Q: What does r2SCAN ΔSCF on r2SCAN+rVV10 geometries give for a Ru atom (bonded to 6 C, and to 2 Al and 2 Ru of the surface) of intact adsorbed (2,4-dimethylpentadienyl)(ethylcyclopentadienyl)ruthenium on bare (110) face of RuAl (coverage 1.00 per nm²) (remark: its lab check passed, but had no case like this; partly dissociated, with a bond stretched by over 18%; less sure for a transition metal in a compound)?
A: The core-level Ru 3d5/2 binding-energy shift (relative to the substrate's own line) is 0.88 eV, the initial-state part of the Ru 3d5/2 shift (relative to the substrate's own line) is 0.67 eV and the final-state (screening) part of the Ru 3d5/2 shift (relative to the substrate's own line) is 0.21 eV.